First-principles data

Si (elemental silicon), substitutional B dopant complexed with a C interstitial, charge 0, spin 1/2, about C2v symmetry, nucleus: Si with 4 Si at 2.34 to 2.36 Å, 3.37 Å from the atom with the most spin, mean of 4 alike / DD-PBE0 on HSE06 geometries (remark: the isotropic part lacks core polarization) / A_iso(²⁹Si): -29.0 MHz / A_dip(²⁹Si) (A∥ = A_iso + 2A_dip): -2.94 MHz
β-trisilicon tetranitride (No. 176), N vacancy defect, charge +2, spin 1/2, on the N site with 3 Si at a mean 1.73 Å, about Cs symmetry, nucleus: Si with 4 N at 1.72 to 1.76 Å, 2.96 Å from the atom with the most spin, mean of 4 alike / HSE06 hybrid DFT (remark: this charge is never the stable one; the isotropic part lacks core polarization) / A_iso(²⁹Si): -5.39 MHz / A_dip(²⁹Si) (A∥ = A_iso + 2A_dip): -0.36 MHz
4H-SiC (P63mc), interstitial W, 4H polytype, charge +3, spin 1/2, about Cs symmetry, nucleus: Si with 3 C at 1.75 to 1.91 Å and 1 W at 2.25 Å, 2.25 Å from the atom with the most spin / PBEsol on HSE06 geometries (remark: the isotropic part lacks core polarization) / A_iso(²⁹Si): 4.75 MHz / A_dip(²⁹Si) (A∥ = A_iso + 2A_dip): 0.80 MHz
quartz (silicon(IV) oxide) (No. 154), Sn incorporated on the Si sublattice complexed with a H interstitial, charge 0, spin 1/2, about C1 symmetry, nucleus: Si with 4 O at 1.59 to 1.62 Å, 3.3 Å from the atom with the most spin / PBEsol on HSE06 geometries (remark: the isotropic part lacks core polarization) / A_iso(²⁹Si): -11.9 MHz / A_dip(²⁹Si) (A∥ = A_iso + 2A_dip): -1.57 MHz